trigonal Pt2SnTe3 (#164), (0001) face
functional: r²SCAN+rVV10
surface energy: 0.39 J/m²

tetragonal W5Mo3 (#123)
functional: r²SCAN+rVV10
cell volume per atom: 15.7 Å³ per atom